First-principles data

- AlAs$_4$NSb$_4$ in #82, +0.5% uniaxial deformation along [110]: rSCAN density of states within about 0.2 eV of the Fermi energy 0.077 states/eV per atom
- Al$_3$Ru$_2$ in #164: r²SCAN-L density of states within about 0.2 eV of the Fermi energy 0.383 states/eV per atom
- Ag$_3$Y$_2$Zr in #164: hybrid DFT (HSE06) density of states within about 0.2 eV of the Fermi energy 0.834 states/eV per atom
- GeTi$_2$ in #189: optB88-vdW density of states within about 0.2 eV of the Fermi energy 0.656 states/eV per atom
- TaW$_3$ in #223: DFT (LDA) (remark: doubtful) density of states within about 0.2 eV of the Fermi energy 0.667 states/eV per atom
- AlNi$_4$Zn$_3$ in #139, at a pressure of 5 GPa: DFT (PBEsol) density of states within about 0.2 eV of the Fermi energy 0.345 states/eV per atom
- Co$_2$FeZn in #123: r²SCAN+SOC density of states within about 0.2 eV of the Fermi energy 0.516 states/eV per atom, largest atomic spin magnetic moment 2.990 μB, largest orbital moment magnitude on any atom 0.059 μB
- AsIn$_2$N in #156, -3% isotropic strain within the (10$\bar{1}$0) plane: DFT (PBEsol) density of states within about 0.2 eV of the Fermi energy 0.150 states/eV per atom, average electron speed at the Fermi level 4.117 10⁵ m/s, free-carrier plasma energy averaged over all directions 2.140 eV, direction-averaged resistivity scaling figure of merit (ρ$_{0λ}$) 56.60 10⁻¹⁶ Ω m², strain energy E$_s$ 14.48 meV atom⁻¹, avg. in-plane stress (+ = tension) -3.563 GPa
- NbInSn in Cmcm, on the lattice of ZrInSn: r²SCAN+SOC density of states within about 0.2 eV of the Fermi energy 0.372 states/eV per atom
- Lu2PtAg in P4/mmm: DFT (PBEsol) density of states within about 0.2 eV of the Fermi energy 0.558 states/eV per atom, average electron speed at the Fermi level 6.516 10⁵ m/s, Hill shear modulus 37.08 GPa, Young's modulus E in the Hill approximation 99.63 GPa, C$_{11}$ 145.8 GPa, C$_{12}$ 91.78 GPa
- NbAg2Cu in P4/mmm: DFT (PBEsol) density of states within about 0.2 eV of the Fermi energy 1.224 states/eV per atom, average electron speed at the Fermi level 2.232 10⁵ m/s, spin polarisation of the electronic states near the Fermi level -11.11 %, largest atomic spin magnetic moment 0.659 μB, free-carrier plasma energy averaged over all directions 3.686 eV, bare in-plane plasma frequency ω$_p$,ab 4.257 eV
- Cu3PtGa4 in P4/mmm, on the lattice of Ir3PtGa4: r²SCAN+SOC density of states within about 0.2 eV of the Fermi energy 0.323 states/eV per atom
- MgTi$_2$W in #123: DFT (r2SCAN) density of states within about 0.2 eV of the Fermi energy 0.931 states/eV per atom, average electron speed at the Fermi level 2.682 10⁵ m/s
- Co$_4$NbSc in #216, -1% isotropic strain within the (110) plane: DFT (r2SCAN) density of states within about 0.2 eV of the Fermi energy 1.224 states/eV per atom, strain energy E$_s$ 3.087 meV atom⁻¹, avg. in-plane stress (+ = tension) -4.070 GPa
- Cu$_2$SeSnTe$_3$Zn in #8, +3% isotropic strain within the (001) plane: r²SCAN-L density of states within about 0.2 eV of the Fermi energy 0.075 states/eV per atom
- AlTi in #123: DFT (PBEsol) density of states within about 0.2 eV of the Fermi energy 0.894 states/eV per atom
- CrTi$_5$ in #65: HSE12s density of states within about 0.2 eV of the Fermi energy 0.808 states/eV per atom
- CaAlNi4 in F-43m, on the lattice of CaMgNi4: DFT (PBEsol) density of states within about 0.2 eV of the Fermi energy 0.798 states/eV per atom
- NSnTi$_2$ in #160: hybrid DFT (HSE06) density of states within about 0.2 eV of the Fermi energy 0.445 states/eV per atom, average electron speed at the Fermi level 4.869 10⁵ m/s
- SrPtGe3 in I4mm: SOGGA density of states within about 0.2 eV of the Fermi energy 0.309 states/eV per atom
- IrMgZn in #38: BLYP density of states within about 0.2 eV of the Fermi energy 0.254 states/eV per atom
- Sn$_4$YZr in #216: DFT (LDA) density of states within about 0.2 eV of the Fermi energy 1.118 states/eV per atom
- AsB$_3$N$_2$ in #156, at a pressure of 4 GPa: DFT (PBEsol) density of states within about 0.2 eV of the Fermi energy 0.106 states/eV per atom, free-carrier plasma energy averaged over all directions 4.744 eV, bare in-plane plasma frequency ω$_p$,ab 5.122 eV, ħω_p,c 3.879 eV, direction-averaged resistivity scaling figure of merit (ρ$_{0λ}$) 18.18 10⁻¹⁶ Ω m², basal-plane ρλ 16.17 10⁻¹⁶ Ω m²
- HfNbSe2Te2 in P-3m1, on the lattice of HfTiSe2Te2: HSE06+D3(BJ) density of states within about 0.2 eV of the Fermi energy 0.437 states/eV per atom